formula; space group; method; remark; alloy formation enthalpy from the I4/mmm parent compounds MoFe₄ and WFe₄ [meV atom⁻¹]; Poisson's ratio from the Hill-averaged bulk and shear moduli; longitudinal acoustic velocity (polycrystalline average) [km/s]; transverse sound velocity vt of the polycrystalline aggregate [km/s]; Debye temperature from elastic constants [K]
ordered Mo₀.₅W₀.₅Fe₄; No. 65; GGA-PBEsol; doubtful: it relaxed to a cell whose proportions differ from the given one's by over 8%; 0.179; 0.337; 5.847; 2.898; 424.7